DFT results

Q: What does HSEsol give for a (1 0 0)-oriented surface of tetragonal AuPS4 (I-4, tetragonal) (9.8 Å film)?
A: The calculated Eg (direct) is 1.661 eV.

Q: What does HSE06@PBE give for a (010) film of GaAl2N3 (about 14 Å thick ({110} on the underlying cubic axes), with In for the outermost Al)?
A: The EA is 4.06 eV.

Task: estimate the revPBE result for a neutral missing N atom (next to 3 Ti and 3 Zr) in trigonal ZrTi2N3 (P-3m1, trigonal) (24-atom cell).
Answer: DOS near EF (about ±0.4 eV) 0.423 states/eV per atom

Task: estimate the WC result for a (1 1 0)-oriented surface of orthorhombic Pt3Cu (Pmmm, orthorhombic) (4.5 Å film) (remark: doubtful: it includes the strain energy of another functional's geometry).
Answer: surface formation energy 2.06 J m⁻²

Task: estimate the PBEsol result for a (0 1 0)-oriented surface of monoclinic copper germanium selenide (Cc, monoclinic) (11.7 Å film).
Answer: EA 4.74 eV

Task: estimate the r2SCAN result for neutral interstitial Li in monoclinic Pb7S2Te5 (C2/m, monoclinic) (42-atom cell, from the pure elements) (remark: doubtful: it includes the strain energy of another functional's geometry).
Answer: defect formation energy 0.12 eV

Q: What does r2SCAN give for a (1 1 0)-oriented surface of cubic hafnium silicate (F-43m, cubic) (11.7 Å film)?
A: The EA is 4.47 eV.

Q: What does PBE give for a (1 0 0)-oriented surface of tetragonal cesium superoxide (I4/mmm, tetragonal) (8.9 Å film)?
A: The mean NN distance is 1.897 Å, the film thickness (nucleus to nucleus) is 6.428 Å and the shortest interatomic distance is 1.317 Å.

Task: estimate the PBE result for KPb3 (Pm-3m) (remark: doubtful: the cell and its end members may not have kept one structure).
Answer: ΔE_mix vs. Fm-3m K and Fm-3m Pb -88.96 meV/atom

Q: What does PBEsol give for trigonal La2PdPt3Ga3Al3 (P3m1, trigonal)?
A: The DOS near EF (about ±0.4 eV) is 0.420 states/eV per atom and the mixing energy relative to La2Pd4Ga3Al3 and La2Pt4Ga3Al3 in the P6/mmm structure is -3.545 meV/atom.

Q: What does optB88-vdW give for SiGe (P-6m2)?
A: The calculated HOMO-LUMO gap is 0.156 eV.

Q: What does PET-MAD-S 1.6 (machine-learned potential) give for a Hf substitutional in body-centered cubic gold (1 in 32)?
A: The energy of substitution is -1.76 eV.